Calculated properties

We ran ωB97M-V without VV10//ωB97X-D3(BJ) on gaseous SrBr2 (name: strontium dibromide) and found that its electric dipole moment is 2.28 D.